Computed values

sodium peroxide (Na<sub>2</sub>O<sub>2</sub>) (No. 64) | r²SCAN+rVV10 | crystal density 2.58 g/cm^3 | formation energy with respect to competing phases 14 meV per atom | E<sub>coh</sub> 3.21 eV/atom [measured: Na2O2 (hexagonal, P-62m): density = 2.6 g/cm³]
Sc2Se3 (Fddd) | DFT-HSE06 | calculated minimum direct band gap 1.48 eV | crystal density 4.48 g/cm^3 | formation energy with respect to competing phases -120 meV per atom [measured: band gap = 2.13 eV, density = 4.55 g/cm³ (Sc2S3 type, orthorhombic, 298 K)]
ZnBeSi2O6 (R-3) | r²SCAN+rVV10 | minimum optical phonon frequency at q = 0 51 cm-1 | maximum phonon frequency ω<sub>max</sub> at Γ (with NAC) 1109 cm-1
Heusler ScPd<sub>2</sub>In (No. 225) | DFT-PBEsol | crystal density 9.08 g/cm^3 | electronic DOS g(E<sub>F</sub>) 0.50 per eV per atom
Sb<sub>4</sub>S<sub>5</sub>I<sub>2</sub> (No. 5) | r²SCAN+rVV10 | calculated energy band gap 1.47 eV
Cs<sub>3</sub>NaO<sub>2</sub> (No. 166) | DFT-HSE06 | calculated energy band gap 1.99 eV
NaZnP (No. 160) | r²SCAN+rVV10 | E<sub>form</sub> -0.47 eV/atom
rubidium hydroxide (RbOH) (No. 36) | r²SCAN, for one domain at 0 K | absolute c-axis piezoelectric strain coefficient d<sub>33</sub> 7.5 pC/N
Na<sub>3</sub>Al<sub>3</sub>(BO<sub>3</sub>)<sub>4</sub> (No. 220) | DFT-r2SCAN | E<sub>form</sub> -2.72 eV/atom
NaYHg<sub>2</sub> (No. 225) | DFT-r2SCAN | E<sub>form</sub> -0.40 eV/atom
Rb2NaBN2 (I4/mmm) | DFT-r2SCAN | magnetic moment per atom 0.00 μB/atom
calcium fluoroberyllate (CaBeF<sub>4</sub>) (No. 141) | DFT-r2SCAN | optical permittivity ε<sub>opt</sub> 2.03